Calculated properties

FeC₄N₆ (P4₂/mnm) / GGA-PBEsol / mean atomic volume: 13.3 A^3/atom